formula & system & method & remark & result \\
\hline
interstitial O near the a-HfO$_{2}$/a-InGa$_{3}$Zn$_{2}$O$_{8}$ interface & 0.7 Å into the amorphous HfO2 from interface 1, bonded to 1 O at charge +2, bonded to 2 Hf + 2 Zn at charge -2 & TASK & one site in one model; the glass itself may hold the carrier; includes a wider rearrangement of the stack; not converged with the cell's size; its depth differs with its charge; the same calculation in HSE06 missed its lab check & (+1/0) charge transition level above the a-InGa$_{3}$Zn$_{2}$O$_{8}$ VBM 0.77 eV \\
substitutional nitrogen (N_O) near the interface in an amorphous Al$_{2}$O$_{3}$-on-InGa$_{3}$Zn$_{2}$O$_{8}$ stack, both layers amorphous & 2.5 Å into the amorphous InGa3Zn2O8 from interface 1 & TASK & one site in one model; a metastable level in HSE06; the glass itself may hold the carrier; the same calculation in HSE06 missed its lab check & (0/-1) charge transition level above the a-InGa$_{3}$Zn$_{2}$O$_{8}$ VBM 0.82 eV \\